DFT results

Compound; Space group; Method; Spin magnetic moment μ_S on the lutetium atom [μB]; Spin magnetic moment μ_S on the cobalt atom [μB]
Co3Lu; R-3m; revPBE+D3; 0.16; 1.51